compound; symmetry; system; functional; result
MoWTa; Fmm2, orthorhombic; -; GGA-PBE; "D(E) averaged from about 0.2 eV below to about 0.2 eV above EF 0.492 states/eV per atom; mean Fermi velocity ⟨vF⟩ 7.456 10⁵ m/s"
2H-NbS₂; -; isolated sheet, 2-layer slab; PBE+D2; D(E) averaged from about 0.2 eV below to about 0.2 eV above EF 0.852 states/eV per atom